Calculated properties

monoclinic Li2AgAsSeS3 in Cm, #8
functional: WC
remark: doubtful: it includes the strain energy of another functional's geometry
enthalpy of mixing ΔH_mix from the I-42m end members Li2AgAsS4 and Li2AgAsSe4: 0.534 meV per atom